[HSE06] ferroelectric orthorhombic HfO2, lanthanum incorporated on the hafnium sublattice adjacent to lanthanum incorporated on the hafnium sublattice, charge -1, spin 1/2, about C1 symmetry, nucleus: Hf with 7 O at 1.99 to 2.23 Å, 2.2 Å from the atom with the most spin (remark: this charge is never the stable one; the defect's images may have set the spin's place; the electron may be partly the host's own; the isotropic part lacks core polarization): ¹⁷⁷Hf isotropic hyperfine parameter a_iso = -24.1 MHz, ¹⁷⁷Hf anisotropic hyperfine parameter b (A∥ = a + 2b) = -0.80 MHz
[DD-PBE0 on HSE06 geometries] ordered Hf0.5Zr0.5O2 (Pc), lanthanum incorporated on the hafnium sublattice adjacent to an oxygen vacancy, polar orthorhombic phase, Hf and Zr in alternate (001) planes, charge +2, spin 1/2, on the O site with 2 Hf and 1 Zr at a mean 2.11 Å, about C1 symmetry, nucleus: Hf with 7 O at 2.09 to 2.20 Å, 2.14 Å from the atom with the most spin (remark: the defect's images may have set the spin's place; the isotropic part lacks core polarization): ¹⁷⁷Hf isotropic hyperfine parameter a_iso = -16.6 MHz, ¹⁷⁷Hf anisotropic hyperfine parameter b (A∥ = a + 2b) = -0.56 MHz